Calculated properties

Q: What does r²SCAN-D4//ωB97X-D3(BJ) give for the dissociative (e,2e) reaction of gas-phase AlH(SH) leading to neutral Al(SH) and the H⁺ ion (remark: not checked against measurements)?
A: The thermochemical reaction threshold ΔE(0 K) is 15.63 eV.

Task: estimate the rev-vdW-DF2 result for the Al(CH3CH(CH3)O)Cl surface species on Al3Ti(110) cut so that Al forms the outermost layer.
Answer: total net Bader charge summed over the adsorbate atoms -0.66 e, Δφ on adsorption at 1.4 nm² per adsorbate -0.15 eV and highest adsorbate normal-mode frequency (harmonic approximation) 3026 cm⁻¹

Task: estimate the HSE06 result for an O vacancy near the interface of amorphous HfO2 on amorphous In3GaZn2O8 (2.1 Å into the amorphous HfO2 from interface 2, at a site bonded to 4 Hf, Fermi level at the VBM of amorphous In3GaZn2O8, against O2 molecules) (remark: one site in one model; a lower structure may be missing; not checked against measurements).
Answer: E_form(q = +2) -1.85 eV

Q: What does r2SCAN give for interstitial F in CuAl2 [I4/mcm] (most stable site, F next to 2 Al, F taken from HF with release of H2) (remark: not checked against measurements)?
A: The solution energy E_sol excluding zero-point energy is -0.34 eV and the zero-point-corrected energy of solution ΔE_sol is -0.40 eV.

Task: estimate the optB88-vdW//rev-vdW-DF2 result for the elementary step CHOH* → COH* + H* on the Ni-terminated (100) surface of δ-Ni2Si (axes b < a < c) (remark: the same calculation in rev-vdW-DF2 missed its lab check).
Answer: forward barrier E_a,fwd, referenced to the adsorbed reactant 0.84 eV

Task: estimate the transition-state theory on HSE06-D3(BJ)//r²SCAN+rVV10 result for the reaction [C2H3O2]* + Mo(C6H6)2 → [C2H3O2]Mo(C6H6)* + C6H6 at a full inhibitor layer of acetic acid (bound by AcOH + OH* → C2H3O2* + H2O; 5.4 per nm²), less one molecule per cell, on a-Al2O3 with an OH site density of 7.2 sites/nm² (1.11 nm² periodic slab, gas held at 10 Pa) (remark: not checked against measurements; a lower path may exist; from a constrained structure, not a true saddle; one patch of a glass that a learned potential made; the constraint may raise the top; the reference layer relaxed to a lower form; the slab has a lower form; the true top may be higher; with estimated vibrations).
Answer: Arrhenius activation energy referenced to the adsorbed state at 250 °C 2.62 eV and log10 of the rate constant from the adsorbed state in s⁻¹ at 250 °C -13.6

Task: estimate the scalar-relativistic CCSD(T) result for the isolated neutral S–Xe diatomic system (lowest-energy state found, classical scattering from the repulsive branch, as a function of c.m. collision energy) (remark: not checked against measurements).
Answer: momentum-transport cross section for collisions at 100 eV 4.76 Å², momentum-transport cross section for collisions at 300 eV 2.81 Å² and momentum-transport cross section for collisions at 1000 eV 1.38 Å²

Q: What does scalar-relativistic r²SCAN give for the isolated neutral Au–Tl diatomic system (lowest electronic state found, interaction energy divided by the bare nuclear Coulomb repulsion) (remark: not checked against measurements)?
A: The Coulomb screening function at an internuclear distance of 1 Å is 0.00425 and the Coulomb screening function at an internuclear distance of 1.1 Å is 0.00301.

Q: What does B2GP-PLYP-D3(BJ)//ωB97X-D3(BJ) give for the removal of one hydrogen atom from an isolated P(O)H2 molecule to leave P(O)H (remark: not checked against measurements)?
A: The energy required to break the bond at T = 0 K is 2.04 eV.

Q: What does one-shot HSE06 on r²SCAN+rVV10 orbitals and geometries give for a free-standing (111) film of 5 cation layers cut from polar orthorhombic (Pca21) Hf0.5Zr0.5O2 (polar axis c, Hf and Zr in alternate planes, with 2 H2O taken up on each face per 45 Å² cell) (remark: not checked against measurements; sensitive to the arrangement of H; the k-mesh can miss a band edge)?
A: The ionization energy I at the face with positive polarization charge is 6.50 eV, the ionization energy of the negative polar surface is 7.93 eV, the EA (positive polar face) is 1.86 eV, the electron affinity χ of the negatively poled surface is 3.29 eV and the calculated band gap (counting any surface states) is 4.64 eV.

Q: What does PBEsol give for the band of the antisymmetric B-Cl stretch of Cl bonded to B (one mode per cell) at the reacting site after the step BCl3(g) → BCl2* + Cl* (at the two atoms of one dimer (bare Si and bare Si)) on otherwise H-covered Si(001)-2×1 (2.4 nm² cell) (remark: not checked against measurements; the product may have lower forms; rough, from few k-points)?
A: The sum of the two in-plane components of the infrared intensity per cell is 190 km/mol.

Q: What does B2GP-PLYP-D3(BJ)//ωB97X-D3(BJ) give for electron-attachment-induced OH loss from gas-phase CH2OH giving CH2⁻ (parent molecule: hydroxymethyl radical) (remark: not checked against measurements)?
A: The thermochemical reaction threshold ΔE(0 K) is 3.92 eV.

Q: What does LAK on r²SCAN geometries give for the 4H polytype of SiC (P6₃mc) with aluminum substituted for 2.78% of its silicon atoms (1.3×10²¹ dopants per cm³) (periodic supercell, dopant charge state q = 0, h site next to 4 C, undoped r2SCAN cell parameters, site point group 3m, SOC not included) (remark: not checked against measurements; another form is close in energy, and other methods may prefer it)?
A: The energy of the lowest VBM-derived level in the doped crystal relative to the undoped VBM is -0.412 eV, the VBM spectral weight (lowest split component) is 10 %, the change in energy with doping of the next-to-lowest level arising from valence band edge splitting is 0.110 eV and the weight of the second-lowest split VBM level in the spectral function is 89 %.

Task: estimate the ωB97X-D3(BJ) result for the gas-phase reaction RuCp2 + Si(NH2)4 → Ru(NH2)Cp + Si(NH2)3(cyclo[CHCHCHCHCH]) (second reactant: a molecular model of an amino group; surface modeled: silicon nitride) (remark: another of the model's groups binds in the highest saddle, which may lie too low).
Answer: relative entropy ΔS of the singlet TS in step 2 of 2 at 298 K and 1 bar (separated reactants as zero) -158.0 J/(mol K) and ZPE contribution to ΔH‡ referenced to infinitely separated reactants (singlet channel, step 2 of 2) 0.2 kJ mol⁻¹

Q: What does harmonic transition-state theory on RPBE//rev-vdW-DF2 give for CHCHCH(a) → C2H2(a) + CH(a), TiN(100), N/Ti termination?
A: The log10 k_fwd (s⁻¹) at 200 °C is -12.1, the log10 k_fwd (s⁻¹) at 300 °C is -7.9, the log10 k_fwd (s⁻¹) at 400 °C is -4.9 and the log10 of the reverse rate constant in s⁻¹ at 300 °C, per site at unit coverages is 9.2.

Task: estimate the harmonic transition-state theory on r²SCAN+rVV10//rev-vdW-DF2 result for the reaction NH3* + Br* → NH2* + HBr* on Al-terminated Al3Ta(110) (remark: the same calculation in rev-vdW-DF2 missed its lab check on barriers).
Answer: log10 of the reverse rate constant in s⁻¹ at 300 °C, per site at unit coverages 9.2